Simulation summary

crystal, symmetry, system, theory, remark, result
amorphous Ga-Zn oxide (Ga:Zn = 5:1), -, "Ga atom (bonded to 6 O; 3.33 Å from the defect) at an O vacancy holding two H (charge 0; as two H on metals; the missing O was bonded to 3 Ga; nearest metals Ga at 1.7 Å, Ga at 1.9 Å, Ga at 2.0 Å, Ga at 3.2 Å and Zn at 3.2 Å)", HSE06 on r²SCAN geometries, such values missed their lab check; a learned potential made the glass; includes a lasting rearrangement of the glass, quadrupole coupling C_Q of ⁷¹Ga 22.7 MHz
gaseous Ti(OtBu)4, -, name: tetrakis(tert-butoxo)titanium, ωB97M-V//ωB97X-D3(BJ), -, O 2p share of the orbital emptied by vertical ionization 74 %; C 2p share of the orbital emptied by vertical ionization 19 %; root-mean-square radius of the orbital emptied by vertical ionization 2.1 Å
diamond cubic Si, Fd-3m, "tin-platinum pair (Sn_Si–Pt_Si), in its lowest form at each charge", DFT-HSE06, a charge isn't stable at this strain, "change in formation energy at -2% biaxial strain in the (001) plane in the most favourable orientation (charge -1, Fermi level at the valence band top) -135 meV"
Si dangling bond (backed by three Si) with added H near the interface of HfO2/SiO2 on Si(001), -, "0.7 Å into the Si from interface 4, the lower (001) face of Si against SiO2", DFT-r2SCAN, one site in one model; shallow levels aren't counted; a lower structure may be missing, stable charge across the gap of Si 0.00 e